Calculated properties

crystal & space group & method & N_V (300 K) [cm⁻³] & spacing between the uppermost valence band and the next one of like spin [eV] \\
\hline
CsLiPu2F8 & P2/m & r2SCAN & 1.2e+21 & 0.00 \\